DFT results

KSrHg2Sb2 (P-3m1, no. 164); r2SCAN; shear modulus G: 10 GPa; modulus of elasticity in tension: 27 GPa
CsAgAuTaTe4 (Ama2, no. 40); r2SCAN; shear modulus G: 6 GPa; modulus of elasticity in tension: 16 GPa